(100) Cu3InSe4 surface (I-42m, tetragonal), 5.6 Å thick film
functional: r2SCAN+D4
calculated smallest direct gap: 0.781 eV